Calculated properties

| formula | theory | enthalpy of reaction at 298 K [kJ mol⁻¹] | free energy change ΔG for the reaction at 298 K, 1 bar [kJ mol⁻¹] | free energy change ΔG for the reaction at 500 K, 1 bar [kJ mol⁻¹] | free energy change ΔG for the reaction at 700 K, 1 bar [kJ mol⁻¹] |
|---|---|---|---|---|---|
| the gas-phase reaction SiMe3(NEt2) + NH3 → SiMe2(NH2)(NEt2) + CH4 | ωB97M-V//PBE0-D3(BJ) | -65.8 | -63 | -61 | -59 |